1. hexagonal Fe3Sn: r²SCAN crystallographic density D_x 8.39 g/cm³, energy relative to competing phases 68 meV atom⁻¹, energy of cohesion 4.23 eV per atom, N(E_F) 0.55 per eV per atom
2. In5Se8 (space group #216): r2SCAN+rVV10, from the optical spectrum Drude plasma frequency 1.49 eV
3. AgZnGaTe3 (space group #20), temperature: 300: Boltzmann equation in r2SCAN orientationally averaged κ_lat at 300 K from r2SCAN 2.8 W/(m·K), minimum over directions of the lattice thermal conductivity κ_l at 300 K from r2SCAN Boltzmann transport 2.33 W/(m·K), κ_L anisotropy (max/min) at 300 K from the r²SCAN phonon BTE 1.33, mean ratio of phonon line width to phonon frequency at 300 K (DFT-BTE, r2SCAN) 2.00 %, off-diagonal share of the lattice thermal conductivity at 300 K from r2SCAN Boltzmann transport 4.03 %
4. Zn2SnSe4 (space group #121): r²SCAN formation enthalpy -0.65 eV per atom
5. Cu2ZnGeTeS3 (space group #8): r2SCAN+rVV10 cell volume per atom 20.2 Å³/atom
6. CuV6O15 (space group P1): r2SCAN+U, Reuss's bound at 300 K r2SCAN+U Reuss bulk modulus B_R at 300 K 78.6 GPa
7. Ta2W5 (space group R-3m): r²SCAN hyperbolic window width ΔE 0.00 eV, chroma in the L*a*b* color space 4, perceptual lightness L* 79.5, redness (a*) 1, b* color value (+ yellow, − blue) 3, lowest plasma energy E_p over electric-field directions 5.83 eV
8. SrO2 (space group Immm): HSE06 κ_L along the highest-κ_L direction (BTE, HSE06, 300 K) 6.63 W/(m·K)
9. LaFeTeO6 (space group P-31c): Boltzmann equation in r2SCAN off-diagonal share of the lattice thermal conductivity at 300 K from r2SCAN Boltzmann transport 6.56 %, mean ratio of phonon line width to phonon frequency at 300 K (DFT-BTE, r2SCAN) 1.66 %
10. La5As4Br (space group I4/m): linear response in r2SCAN electron-phonon coupling constant λ 0.23
11. AgV3O8 (space group #11): G0W0 from r2SCAN (with r2SCAN's spin-orbit coupling added) theoretical G0W0+SOC direct band gap 1.91 eV, theoretical difference between the direct and fundamental band gaps (G0W0+SOC) 0.08 eV
12. gold trisulfide (space group #43), temperature: 300: PET-MAD, anharmonic (SCPH), on a structure that the potential relaxed and DFT didn't static ω_min in the supercell (SCPH, ML potential, T = 300 K) 3 cm⁻¹, lowest static phonon frequency among unit-cell-doubling modes at 300 K from SCPH using a machine-learning interatomic potential 3 cm⁻¹, anharmonicity measure σ including zero-point motion at 300 K from SCPH with a machine-learned potential 0.33, SCPH phonon free energy at 300 K using a machine learning interatomic potential -39.6 meV atom⁻¹, degree of anharmonicity σ at 300 K from SCPH with a machine-learning interatomic potential, neglecting zero-point vibrations 0.33